{"compound": "ordered In0.5Ga0.5BN2", "space_group": "I-42m", "system": "at 4.5 GPa", "method": "DFT-PBEsol", "calculated energy band gap [eV]": 2.03}